Computed values

- hydroxylated α-cristobalite SiO2(101) (single silanols, 4.9 OH/nm²), reaction O-SiH(NMe2)2* + OH → O-SiH(NMe2)(OH)* + NMe2 (ligand's substitution by a radical; following O-H* + SiH(NMe2)3 → O-SiH(NMe2)2* + HNMe2; the grafted Si is bonded to one O of the surface), 1.63 nm² cell: HSE06-D3(BJ)//r2SCAN+rVV10 with a ωB97M-V cluster correction (remark: not checked against measurements; an electron probably moves, or a bond changes, on adsorption; the surface has already gained unpaired spins) reactant adsorption energy (negative if bound) -1.86 eV